{"compound": "α-quartz silicon(IV) oxide", "space_group": "P3221, no. 154", "system": "(S_O–Al_Si) defect complex, charge +2, spin 1/2, about C1 symmetry, nucleus: O with 2 Si at 1.59 to 1.64 Å, 3.05 Å from the atom with the most spin", "method": "HSE06", "p-projected spin magnetization within the atom's PAW sphere [electrons]": 0.008}
{"compound": "uncovered AlN(10-10)", "system": "band of the rock of CH3 bonded to N (mixed with the antisymmetric N-C stretch of CH3 bonded to N; the lower in wavenumber of 2 such; 12 modes per cell) at the reacting site after the step Hf(NMe2)4 → Hf(NMe2)3* + NMe2*, 0.9 nm² per periodic cell", "method": "r2SCAN+rVV10", "remark": "not checked against measurements; the product may have lower forms", "IR band intensity per simulation cell (electric field along the surface normal) [km/mol]": 4.2}
{"compound": "one Pt adatom on free-standing monolayer 1H-MoS2 with two S vacancies, one per face at the closest possible separation, under 2% biaxial tensile strain", "method": "HSE06+rVV10 on r2SCAN+rVV10 geometries", "remark": "the same calculation in r2SCAN+rVV10 missed its lab check; the top is a crossing of two electronic states", "ΔETS for atom permeation, referenced to the gas-phase atom [eV]": -4.43, "energy at the through-sheet saddle point with respect to an adatom on the defect-free sheet [eV]": -1.41}
{"compound": "substitutional P on the Si sublattice with added H, close to the interface of SiO2 on Si(001) (model 3)", "system": "7.7 Å from interface 1 on the Si side", "method": "HSE06", "remark": "one site in one model; the passivant doesn't stay bonded at the defect; not checked against measurements", "dissociation energy for release of a free H atom, defect charge q = 0 in both initial and final states [eV]": 1.63, "binding energy Eb with respect to a free H atom (EF at Si mid-gap, Eb > 0 if bound) [eV]": 1.11, "energy gained on binding a free hydrogen atom when the Fermi level lies at the conduction band minimum of silicon [eV]": 1.63}
{"compound": "ferroelectric Pca2_1 ZrO2(111) film sandwiched between Ru(0001) electrodes under short-circuit conditions", "system": "6 cation planes thick, hcp Ru strained to fit the film, abrupt single-domain model, polarization counted from cubic fluorite, with 1/2 O added for each outermost cation at its top interface, at the top electrode", "method": "r2SCAN+rVV10", "remark": "this method missed its lab check; includes any change in the interface's bonding", "n-type SBH difference between polarization states (away from minus toward the electrode) [eV]": -0.10, "effective screening length of the electrodes [Å]": -0.013}
{"compound": "the gas-phase ligand exchange TaBr5 + TiCl4 → TaBr4Cl + TiBrCl3", "method": "ωB97M-V//ωB97X-D3(BJ)", "remark": "not checked against measurements", "enthalpy change of the reaction at 298 K [kJ mol⁻¹]": -3.5, "ΔG of reaction at 100 °C and 1 bar [kJ mol⁻¹]": -10.2, "ΔG of reaction at 200 °C and 1 bar [kJ mol⁻¹]": -12.0, "ΔG of reaction at 300 °C and 1 bar [kJ mol⁻¹]": -13.9, "ΔG of reaction at 400 °C and 1 bar [kJ mol⁻¹]": -15.7}
{"compound": "hafnon (hafnium(IV) silicate)", "system": "(Y_Hf–P_Si) defect complex, lowest formation energy configuration for each q", "method": "HSE06", "remark": "the supercell may bias an open shell's anisotropy; it may have changed its form; not checked against measurements", "change in defect formation energy at -2% biaxial strain in the (001) plane for charge state +1, with the Fermi level at the VBM [meV]": 377}
{"compound": "bare W(110)", "system": "surface W atom (bonded to 10 W, and to 5 C of the adsorbate; 0.3 Å above the adsorbate-free surface's top heavy atom) beside the adsorbed product of the step C5H5* → C5H4* + H* (earlier: Cp is adsorbed alone), coverage 0.88 per nm²", "method": "r2SCAN+rVV10", "remark": "the product may have lower forms", "shortest W–W bond [Å]": 2.78, "d_max(W–W) [Å]": 3.32, "min. W-C bond length (C in adsorbate) [Å]": 2.30, "longest W–C(ads) bond length [Å]": 2.37}
{"compound": "a-In–Ga–Zn–O with cation ratio In:Ga:Zn = 2:1:3", "system": "O atom (of a hydroxyl; neighbours Zn at 2.06 Å (which has 4 O), In at 2.08 Å (5 O), Zn at 2.14 Å (5 O); H at 1.037 Å; 1.04 Å from the defect) at interstitial H (charge +1; as a hydroxyl; nearest metals In at 2.4 Å, Zn at 2.4 Å, Zn at 2.5 Å, Zn at 2.6 Å and Zn at 2.7 Å)", "method": "HSE06 on r2SCAN geometries", "remark": "such values missed their lab check; a learned potential made the glass", "nuclear quadrupole coupling constant C_Q of ¹⁷O [MHz]": 3.73, "quadrupolar asymmetry parameter ηQ": 0.39}
{"compound": "InGaZnO4 in a low-density amorphous state at 5.24 g/cm³", "system": "In atom (neighbours O at 2.08, 2.08, 2.17, 2.21, 2.22 and 2.48 Å; nearest metal Ga at 3.02 Å; 3.45 Å from the defect) at an O vacancy holding one H (charge 0; as H on metal; the missing O was bonded to 2 In and 1 Ga; nearest metals Ga at 2.0 Å, In at 2.3 Å, In at 2.9 Å, Ga at 3.0 Å and In at 3.5 Å)", "method": "LAK on r2SCAN geometries", "remark": "a learned potential made the glass; it may ionize in a larger cell; this form is never the stable one in HSE06", "s-like net spin within the atom's PAW radius [electrons]": 0.007, "p-projected spin density integrated over the atomic PAW sphere [electrons]": 0.002, "d-orbital spin population in the atom's PAW sphere [electrons]": 0.000}
{"compound": "clean (111) surface of platinum", "system": "N atom (in C2H6N; bonded to 2 C, and to 2 Pt of the surface) of the adsorbed product of the step SiMe3* → SiMe2* + Me* (earlier: SiMe3(NMe2) dissociates at its bond to NMe2), surface coverage 0.94 nm⁻²", "method": "PBEsol ΔSCF on r2SCAN+rVV10 geometries", "remark": "its lab check passed, but had no case like this; the program warned about the relaxation's electronic state; the product may have lower forms", "N 1s binding energy (referenced to the Fermi level, calibrated to one measured line) [eV]": 398.76}
{"compound": "a-In–Ga–Zn–O with cation ratio In:Ga:Zn = 2:3:1", "system": "O atom (bonded to 1 Ga and 2 Zn at 1.77 to 1.88 Å), pristine structure from quench run 7", "method": "HSE06 on r2SCAN geometries", "remark": "such values missed their lab check; a learned potential made the glass", "nuclear quadrupole coupling constant C_Q of ¹⁷O [MHz]": 4.44}
{"compound": "HO2⁻-mediated Ge–Ge bond oxidation of the Ge model cluster GeH2(GeH3)–GeH3 in water", "system": "4 additional explicit water molecules, 1 M etchant, single-step oxidation", "method": "r2SCAN-D4/SMD//B3LYP-D4", "remark": "this method missed its lab check; the change with temperature is unreliable; ωB97M-V's barriers for Ge and SiGe are far above those from measured etch rates", "lg(k/s⁻¹) per bond from Eyring theory at 80 °C and c(etchant) = 1 mol/L": -0.7}
{"compound": "silicon segregated at the Ir(111)∥Ti(0001) coincidence interface", "system": "1 solute per 1.02 nm², 16:13 surface unit cell match, twist angle 13.9°, Ti strain 2.7% and 2.7%", "method": "PBEsol", "remark": "the same calculation in r2SCAN missed its lab check; an idealized interface, with no sites tried inside the Ti; the interface's composition is only metastable; a lower structure may exist; the conductor would break within itself first", "Rice-Wang ΔW_sep per solute, solute retained on the cleaved Ti surface (< 0 embrittling) [eV]": -0.02}
{"compound": "orthorhombic (Pca2_1) Hf0.5Zr0.5O2(001) ferroelectric capacitor with O-terminated RuO2(100) electrodes at zero bias", "system": "8 cation planes thick, ordered alloy, rutile RuO2 strained to fit the film, abrupt single-domain model, polarization counted from cubic fluorite, with 1 O removed for each outermost cation at its top interface, at the bottom electrode", "method": "PBEsol with a finer k-mesh on r2SCAN+rVV10 geometries", "remark": "the same calculation in r2SCAN+rVV10 missed its lab check; an electrode reconstructed; sensitive to spin; includes any change in the interface's bonding", "n-type SBH difference between polarization states (away from minus toward the electrode) [eV]": 1.56}
{"compound": "amorphous Nb2O5", "system": "reaction Nb-O + H2 → Nb-H + H-O of one molecule with one Nb-O bond, at one 3.99 Å bond picked for a low transition state, with the attacked Nb bonded to 6 O, and the leaving O to 2 Nb at angles of 55° and 167° to the bond, at the transition state", "method": "r2SCAN+rVV10", "remark": "a learned potential made the glass; other bonds change too; reducing the cations instead may be far more favourable; the attacked bond doesn't fully break", "Bader effective charge of the Nb being attacked [e]": 2.78, "Bader effective charge of the departing O atom [e]": -1.08, "net Bader charge on the reacting molecule's attacking H [e]": -0.39, "Bader charge on the transferred H atom [e]": 0.44}